the gas-phase dissociative ionization e⁻ + Sn(NMe2)4 → Sn(NMe2)3 + NMe2⁺ (rearranged) + 2 e⁻ was studied in ωB97M-V//ωB97X-D3(BJ) (remark: not checked against measurements), where its reaction threshold energy from thermochemistry at 0 K equals 8.18 eV.
the gas-phase dissociative ionization e⁻ + Fe(CO)3(py) → Fe(CO)3⁺ + pyridine + 2 e⁻ (py: pyridine) was studied in r²SCAN-D4//ωB97X-D3(BJ) (remark: not checked against measurements), where its reaction threshold energy from thermochemistry at 0 K equals 9.36 eV.
Within B2GP-PLYP-D3(BJ)//ωB97X-D3(BJ), the gas-phase dissociative electron attachment e⁻ + As(NH2)(NHtBu)2 → As(NHtBu)2⁻ + NH2 (remark: not checked against measurements) is found to have a reaction threshold energy from thermochemistry at 0 K of 2.10 eV.
Within r²SCAN-D4//ωB97X-D3(BJ), electron-impact ion-pair formation from the gas-phase Co(CO)(NO)–pyridine adduct, giving Co(CO)(NO)⁻ and the pyridine radical cation with the electron scattered (py: pyridine) (remark: not checked against measurements) is found to have a reaction threshold energy from thermochemistry at 0 K of 8.80 eV.
Within CCSD(T)//ωB97X-D3(BJ), the gas-phase dissociative electron attachment e⁻ + TeMe(NEt2) → TeMe + NEt2⁻ (remark: not checked against measurements) is found to have a reaction threshold energy from thermochemistry at 0 K of 0.99 eV.
the gas-phase dissociative electron attachment e⁻ + MnCp(C2H4)(CO)2 → Mn(C2H4)(CO)2 + Cp⁻ was studied in B2GP-PLYP-D3(BJ)//ωB97X-D3(BJ) (remark: not checked against measurements; the double hybrid and the other functionals disagree; spin-contaminated), where its reaction threshold energy from thermochemistry at 0 K equals 3.32 eV.
the gas-phase dissociative electron attachment e⁻ + V(NtBu)F3 → VF3 + NtBu⁻ was studied in B2GP-PLYP-D3(BJ)//ωB97X-D3(BJ) (remark: not checked against measurements), where its reaction threshold energy from thermochemistry at 0 K equals 4.50 eV.
Within CCSD(T)//ωB97X-D3(BJ), the gas-phase dissociative electron attachment e⁻ + SeMe(OSiMe3) → Se(OSiMe3) + CH3⁻ (remark: not checked against measurements) is found to have a reaction threshold energy from thermochemistry at 0 K of 2.52 eV.
the gas-phase ion-pair dissociation e⁻ + AsH2(NiPr2) → AsH(NiPr2)⁺ + H⁻ + e⁻ was studied in r²SCAN-D4//ωB97X-D3(BJ) (remark: not checked against measurements), where its reaction threshold energy from thermochemistry at 0 K equals 8.43 eV.
Within CCSD(T)//ωB97X-D3(BJ), the gas-phase dissociative ionization e⁻ + IrCp(OH2) → Ir(OH2)⁺ + Cp + 2 e⁻ (remark: not checked against measurements; a large triples correction; includes a large, rough spin-orbit shift; a ground state's spin is unsure) is found to have a reaction threshold energy from thermochemistry at 0 K of 10.91 eV.
the gas-phase dissociative ionization e⁻ + SnCl3(NHMe) → SnCl2(NHMe) + Cl⁺ + 2 e⁻ was studied in CCSD(T)//ωB97X-D3(BJ) (remark: not checked against measurements), where its reaction threshold energy from thermochemistry at 0 K equals 16.48 eV.
the gas-phase dissociative ionization e⁻ + HfF3(NMe2) → HfF3 + NMe2⁺ (rearranged) + 2 e⁻ was studied in PBE0-D3(BJ)//ωB97X-D3(BJ) (remark: not checked against measurements), where its reaction threshold energy from thermochemistry at 0 K equals 9.86 eV.
the gas-phase dissociative ionization e⁻ + Hf(NMe2)3(OAc) → Hf(NMe2)3⁺ + OAc + 2 e⁻ was studied in ωB97M-V//ωB97X-D3(BJ) (remark: not checked against measurements), where its reaction threshold energy from thermochemistry at 0 K equals 11.26 eV.
the gas-phase ion-pair formation e⁻ + SeH(NiPr2) → Se(NiPr2)⁺ + H⁻ + e⁻ was studied in PBE0-D3(BJ)//ωB97X-D3(BJ) (remark: not checked against measurements), where its reaction threshold energy from thermochemistry at 0 K equals 9.27 eV.
Within PBE0-D3(BJ)//ωB97X-D3(BJ), electron-attachment-induced PF3 loss from gas-phase Fe(CO)3(PF3) giving Fe(CO)3⁻ (remark: not checked against measurements; a ground state's spin is unsure) is found to have a reaction threshold energy from thermochemistry at 0 K of -0.20 eV.
the gas-phase dissociative ionization e⁻ + MgCp(vinyl) → MgCp + C2H3⁺ + 2 e⁻ was studied in r²SCAN-D4//ωB97X-D3(BJ) (remark: not checked against measurements), where its reaction threshold energy from thermochemistry at 0 K equals 11.55 eV.
Within ωB97M-V//ωB97X-D3(BJ), the gas-phase ion-pair formation e⁻ + SiH(NMe2)3 → SiH(NMe2)2⁻ + NMe2⁺ (rearranged) + e⁻ (remark: not checked against measurements) is found to have a reaction threshold energy from thermochemistry at 0 K of 8.83 eV.
Within PBE0-D3(BJ)//ωB97X-D3(BJ), the gas-phase dissociative electron attachment e⁻ + Ti(OMe)3(OSiMe3) → Ti(OMe)3⁻ + OSiMe3 (remark: not checked against measurements) is found to have a reaction threshold energy from thermochemistry at 0 K of 4.76 eV.
Within ωB97M-V//ωB97X-D3(BJ), the gas-phase dissociative ionization e⁻ + Co(acac)(C2H4) → Co(acac) + C2H4⁺ + 2 e⁻ (acac: acetylacetonato) (remark: not checked against measurements) is found to have a reaction threshold energy from thermochemistry at 0 K of 11.82 eV.
the gas-phase dissociative ionization e⁻ + MnCp(CO)(NH3) → MnCp(CO) + NH3⁺ + 2 e⁻ was studied in B2GP-PLYP-D3(BJ)//ωB97X-D3(BJ) (remark: not checked against measurements; a ground state's spin is unsure; spin-contaminated), where its reaction threshold energy from thermochemistry at 0 K equals 10.53 eV.
Within PBE0-D3(BJ)//ωB97X-D3(BJ), the gas-phase ion-pair formation e⁻ + Se(tBu)2 → Se(tBu)⁻ + tBu⁺ + e⁻ (remark: not checked against measurements) is found to have a reaction threshold energy from thermochemistry at 0 K of 7.17 eV.
Within B2GP-PLYP-D3(BJ)//ωB97X-D3(BJ), the gas-phase dissociative ionization e⁻ + Cu(nacnac)(OH2) → Cu(OH2) + nacnac⁺ (rearranged) + 2 e⁻ (nacnac: N,N'-dimethyl-2,4-pentanediiminato) (remark: not checked against measurements) is found to have a reaction threshold energy from thermochemistry at 0 K of 8.20 eV.
Within B2GP-PLYP-D3(BJ)//ωB97X-D3(BJ), the gas-phase dissociative ionization e⁻ + Fe(C2Me2)(CO)4 → Fe(CO)4 + MeC≡CMe⁺ + 2 e⁻ (C2Me2: 2-butyne) (remark: not checked against measurements; the double hybrid and the other functionals disagree; a ground state's spin is unsure; spin-contaminated) is found to have a reaction threshold energy from thermochemistry at 0 K of 11.82 eV.
Within PBE0-D3(BJ)//ωB97X-D3(BJ), the gas-phase ion-pair formation e⁻ + BMe2(Me-amd) → BMe(Me-amd)⁺ + CH3⁻ + e⁻ (Me-amd: N,N'-dimethylacetamidinato) (remark: not checked against measurements) is found to have a reaction threshold energy from thermochemistry at 0 K of 8.52 eV.